DFT results

LAK on r2SCAN geometries gives a Zn atom (bonded to 6 O; 3.89 Å from the defect) at interstitial H (charge -1; as H on metal; nearest metals In at 1.8 Å, In at 2.0 Å, Ga at 2.7 Å, Zn at 2.7 Å and Zn at 3.0 Å) in amorphous InGaZnO4 (remark: such values missed their lab check; a learned potential made the glass; usually not the lowest form at this charge; includes a lasting rearrangement of the glass; the sign means little, as η is near 1) a C_Q (e²qQ/h) of ⁶⁷Zn of -17.3 MHz.